Compound & Symmetry & System & Functional & ⁶⁹Ga quadrupolar coupling constant C$_{Q}$ [MHz] & net spin within the atom's Voronoi cell [electrons] \\
\hline
wurtzite gallium nitride & P6$_{3}$mc, no. 186 & lead-for-gallium substitution (PbGa), charge 0, spin 1/2, about C3v symmetry, nucleus: Ga with 4 N at 1.95 to 1.96 Å, 2.92 Å from the atom with the most spin & DD-PBE0 on HSE06 geometries & 5.13 & 0.002 \\